* TaN in Fm-3m, free-standing 2.2 nm thick (100) film, 10 atomic layers: RPBE on rescaled r²SCAN geometries (remark: not checked against measurements) energy per atom relative to the bulk crystal at 0 K 0.003 eV per atom, effective surface energy γ_eff at 0 K (excess energy per nominal area) 0.04 J/m^2
* ordered In0.5Al0.5P in P-4m2, Br_P defect, with the pure elements as reservoirs: rev-vdW-DF2 with HSE06 band edges (remark: not checked against measurements) defect formation energy E^f for a mid-gap Fermi level 1.22 eV, most stable charge state with the Fermi level at midgap 2 e
* In-Ga-Zn oxide (amorphous, 2:3:1 metal atomic ratio), Zn atom (bonded to 4 O at 1.89 to 2.30 Å), defect-free, quenched sample 5: r²SCAN with semicore states (remark: such values missed their lab check; a learned potential made the glass) ⁶⁷Zn NMR quadrupolar coupling parameter C_Q 32.8 MHz
* SiH2I2* dissociation to SiHI2* and H* on the Ni/Si-terminated NiSi(111) surface at a preadsorbed I coverage of 5.2 nm⁻², 1.16 nm² cell: r²SCAN+rVV10//rev-vdW-DF2 (remark: the same calculation in rev-vdW-DF2 missed its lab check on clean surfaces' barriers; the layer rearranges into a higher form than its reference, and a lower one may exist) E_TS relative to the gas-phase reactant 0.36 eV
* Hf0.5Zr0.5O2(100) thin-film capacitor (tetragonal P42/nmc polymorph) with Ta-terminated TaN(111) electrodes at zero bias (short circuit), 8 cation planes thick, ordered alloy, clamped to the polar phase's lattice, pseudocubic indices, fourfold axis in the plane along the polar phase's long axis, rock-salt TaN strained to fit the film, abrupt single-domain model: r²SCAN+rVV10 (remark: not checked against measurements) minimum principal strain of the electrode matched to the film (tensile positive) -2.6 %, higher principal epitaxial strain of the electrode on the film (tensile positive) -2.4 %
* adsorbed N atom on α-cristobalite SiO2(101) with 4.9 NH2 per square nanometre, coverage 0.61 per nm², reacted: N2H2 (with NH2 from the surface, on Si): ωB97M-V//r²SCAN+rVV10 (remark: not checked against measurements; the surface is metastable, as it has a lower form; other products may be lower) reactive chemisorption energy, gas-phase reference (negative = exothermic) -2.33 eV
* diamond cubic Si in Fd-3m, Te on Si's site next to Te on Si's site, net spin 0 μB at charge +2 and 1 μB at charge +1: r2SCAN (remark: it has rearranged away from the named sites; depends on the cell's size; such values missed their lab check) relaxation energy in charge state +2, from the equilibrium geometry of charge state +1 0.03 eV, HR factor, q = +2, starting at the q = +1 geometry 2.0, effective mode energy in charge state +2, one-dimensional +2/+1 configuration coordinate 15 meV, relaxation energy in charge state +1, from the equilibrium geometry of charge state +2 0.03 eV, HR factor, q = +1, starting at the q = +2 geometry 1.9, effective mode energy in charge state +1, one-dimensional +2/+1 configuration coordinate 14 meV
* aqueous HO2⁻ etching step that cleaves the Si-O bond of Si(CH3)(OH)2-OSi(OH)3 (low-k organosilicate cluster model) while keeping the O-O bond of HO2⁻, 3 further explicit waters, etchant at 1 mol/L, associative path: PBE0-D3(BJ)/SMD//B3LYP-D4 (remark: this method missed its lab check) Gibbs free energy of the reactant complex relative to the separated reactants at 25 °C -25.9 kJ mol⁻¹, ΔG‡(TS1) vs. separated reactants (Si–O formation, 25 °C) 21.1 kJ mol⁻¹, Gibbs free energy of the intermediate (adduct) relative to the separated reactants at 25 °C 15.1 kJ mol⁻¹, ΔG(separated reactants → TS2) for Si–O bond cleavage with transfer of hydrogen at 25 °C 49.9 kJ mol⁻¹, Gibbs free energy of the product complex relative to the separated reactants at 25 °C 3.8 kJ mol⁻¹